DFT results

| Crystal | Symmetry | System | Theory | Remark | Result | measured |
|---|---|---|---|---|---|---|
| IF3 | Cmc21 | - | rMS-RPBEl | - | theoretical smallest direct gap 2.012 eV | - |
| Na3H2F | P-3m1 | - | r2SCAN | - | mean electronic relative permittivity 2.465; long-wavelength refractive index (mean over directions) 1.570; birefringence (extraordinary less ordinary index) -0.040 | - |
| tetragonal Cr2NiPtN | P4/mmm, No. 123 | - | HSE06 | - | density of states within about 0.4 eV of the Fermi level 0.445 states/eV per atom; spin polarisation near the Fermi level 29.04 %; largest spin moment on one atom 2.962 μB | - |
| trigonal ordered CdMnSe0.5Te1.5 | P3m1, No. 156 | - | PBEsol | not the ground state | volume 30.5 Å³/atom | - |
| Sc2SeO | R-3m | - | r2SCAN | - | density 5.007 g/cm³; mean distance to the nearest neighbour 2.395 Å; lattice constant a 3.457 Å; lattice constant c 17.78 Å; mean distance from the O site to its 6 nearest neighbours 2.287 Å | - |
| tetragonal AgCu2SbTe4 | I-42m, No. 121 | - | SCAN+rVV10 | - | density of states within about 0.2 eV of the Fermi level 0.191 states/eV per atom | - |
| tetragonal In4NPAs2 | P-42m, No. 111 | - | PET-MAD-S 1.6 (machine-learned potential) | without LO-TO splitting | highest zone-center phonon 424 cm-1 | - |
| monoclinic ordered Cd0.25Hg0.75Te0.25Se0.75 | Cm, No. 8 | - | Stillinger-Weber (force field) | - | lowest optical phonon at the zone centre (negative if imaginary) 63.60 cm⁻¹ | - |
| ZnTe | F-43m | +2.4% uniaxial strain along [110], other dimensions held | RS-DDH | - | theoretical smallest direct gap 1.842 eV | unstrained ZnTe (F-43m): band gap 2.2 eV (approximate) |
| tetragonal SrAlLaIn | P4mm, No. 99 | - | PET-MAD-S 1.6 (machine-learned potential) | - | lowest optical phonon at the zone centre (negative if imaginary) 81.18 cm⁻¹ | - |
| tetragonal MgYSn2 | I4/mmm, No. 139 | - | PET-OMat-S (machine-learned potential) | - | bulk modulus 54 GPa | - |
| rhombohedral ordered Sc0.5In0.5N | R3m, No. 160 | +1.5% uniaxial strain parallel to [0001] | vdW-DF-cx | - | energy relative to the unstrained cell 1.851 meV/atom; uniaxial stress, positive in tension 2.659 GPa | - |